{"compound": "Zn3Al2", "space_group": "I4/mmm", "method": "PET-OMAD-S (machine-learned potential)", "cell volume per atom [A^3/atom]": 15}
{"compound": "GaAl2BSb4", "space_group": "R3m", "method": "HSE06 hybrid DFT", "cell volume per atom [A^3/atom]": 26}
{"compound": "Ge9C", "space_group": "R3m", "method": "PET-OMAD-S (machine-learned potential)", "remark": "without LO-TO splitting", "highest optical phonon frequency at Γ [cm^-1]": 609}
{"compound": "ordered Cs0.2Rb0.8Cl", "space_group": "Immm", "method": "HSE06 hybrid DFT", "formation enthalpy [eV atom⁻¹]": -2.1}
{"compound": "Ca4PBiCl2", "space_group": "P2/m", "method": "r2SCAN+D3(BJ)-ATM", "formation enthalpy [eV atom⁻¹]": -1.8}
{"compound": "LaPdCo4", "space_group": "Cmmm", "method": "MACE-MPA-0 (machine-learned potential)", "bulk modulus B_0 [GPa]": 116}
{"compound": "Ga3AlAsSb3", "space_group": "P3m1", "method": "HSE12s", "density of electronic states g(E) within roughly 0.2 eV on either side of the Fermi level [states/eV per atom]": 0.017}
{"compound": "HfCu5Al4", "space_group": "P4/mmm", "method": "r2SCAN+SOC", "density of electronic states g(E) within roughly 0.2 eV on either side of the Fermi level [states/eV per atom]": 0.357}
{"compound": "AgAu2In", "space_group": "P4/mmm", "method": "DFT (PBEsol)", "density of electronic states g(E) within roughly 0.2 eV on either side of the Fermi level [states/eV per atom]": 0.258, "avg. Fermi velocity v_F [10⁵ m/s]": 12.08, "Hill shear modulus [GPa]": 19.29, "modulus of elasticity (Hill average) [GPa]": 55.07, "second-order elastic constant C11 [GPa]": 162.2, "second-order elastic constant C12 [GPa]": 86.69}
{"compound": "Mg2Ir3Sb", "space_group": "P-3m1", "method": "HSE06 hybrid DFT", "density of electronic states g(E) within roughly 0.2 eV on either side of the Fermi level [states/eV per atom]": 0.229, "Hill shear modulus [GPa]": 92.51, "modulus of elasticity (Hill average) [GPa]": 239.2, "second-order elastic constant C11 [GPa]": 331.8, "second-order elastic constant C12 [GPa]": 128.5, "second-order elastic constant C13 [GPa]": 114.7}
{"compound": "MnPt4", "space_group": "I4/m", "method": "HSE06 hybrid DFT", "remark": "not the ground state", "density of electronic states g(E) within roughly 0.2 eV on either side of the Fermi level [states/eV per atom]": 0.419, "spin polarisation near the Fermi level [%]": -38.84, "Hill shear modulus [GPa]": 80.67, "modulus of elasticity (Hill average) [GPa]": 215.8, "second-order elastic constant C11 [GPa]": 313.6, "second-order elastic constant C12 [GPa]": 161.5}
{"compound": "MgNi4Sb", "space_group": "F-43m", "method": "HSE06 hybrid DFT", "density of electronic states g(E) within roughly 0.2 eV on either side of the Fermi level [states/eV per atom]": 0.488}